Computed values

Calculations on tetragonal BaGaY [P4/nmm] with DFT (r2SCAN) yield a 4p-projected electron count per Ga site in the occupied bands of 3.2 and a band center ε_4p − EF of occupied Ga states of -1.12 eV.
With DFT (r2SCAN), we obtain for tetragonal GeNb4Zn [P4/mcc] a 4p-projected electron count per Ge site in the occupied bands of 2.9 and a band center ε_4p − EF of occupied Ge states of -3.83 eV.
With r²SCAN+rVV10, we obtain for monoclinic C7H10N2O6 [P21] a 2p-projected electron count per C site in the occupied bands of 2.4, a VBM-referenced center of mass of the occupied C 2p partial DOS of -5.19 eV, a 1s-projected electron count per H site in the occupied bands of 0.6, a VBM-referenced center of mass of the occupied H 1s partial DOS of -6.61 eV, a 2p-projected electron count per O site in the occupied bands of 4.7 and a VBM-referenced center of mass of the occupied O 2p partial DOS of -3.27 eV.
Calculations on tetragonal Ir3RuSi4Y2 [P-4m2] with DFT (r2SCAN) yield a 4d-projected electron count per Y site in the occupied bands of 2.0, a band center ε_4d − EF of occupied Y states of -2.96 eV, a 4d-projected electron count per Ru site in the occupied bands of 7.6, a band center ε_4d − EF of occupied Ru states of -2.53 eV, a 5d-projected electron count per Ir site in the occupied bands of 8.1 and a band center ε_5d − EF of occupied Ir states of -3.46 eV.
With r²SCAN+U, we obtain for monoclinic CrLiO6Si2 [C2/c] a 3d-projected electron count per Cr site in the occupied bands of 4.0, a VBM-referenced center of mass of the occupied Cr 3d partial DOS of -2.00 eV, a 3p-projected electron count per Si site in the occupied bands of 0.9, a VBM-referenced center of mass of the occupied Si 3p partial DOS of -5.25 eV, a 2p-projected electron count per O site in the occupied bands of 5.2 and a VBM-referenced center of mass of the occupied O 2p partial DOS of -3.48 eV.
With DFT (r2SCAN), we obtain for monoclinic Rh2SbSn [P21/m] a 4d-projected electron count per Rh site in the occupied bands of 8.5, a band center ε_4d − EF of occupied Rh states of -2.65 eV, a 5s-projected electron count per Sn site in the occupied bands of 1.4, a band center ε_5s − EF of occupied Sn states of -7.73 eV, a 5p-projected electron count per Sn site in the occupied bands of 2.5 and a band center ε_5p − EF of occupied Sn states of -3.36 eV.
With DFT (r2SCAN), we obtain for IrCuIn2 [Amm2] a 5d-projected electron count per Ir site in the occupied bands of 8.2, a band center ε_5d − EF of occupied Ir states of -2.71 eV, a 3d-projected electron count per Cu site in the occupied bands of 9.7, a band center ε_3d − EF of occupied Cu states of -3.21 eV, a 5s-projected electron count per In site in the occupied bands of 1.1 and a band center ε_5s − EF of occupied In states of -6.18 eV.
Calculations on Mg6HgPb2 [P-62m] with DFT (r2SCAN) yield a 5d-projected electron count per Hg site in the occupied bands of 9.9, a band center ε_5d − EF of occupied Hg states of -8.20 eV, a 6s-projected electron count per Pb site in the occupied bands of 1.9, a band center ε_6s − EF of occupied Pb states of -8.99 eV, a 6p-projected electron count per Pb site in the occupied bands of 4.2 and a band center ε_6p − EF of occupied Pb states of -2.54 eV.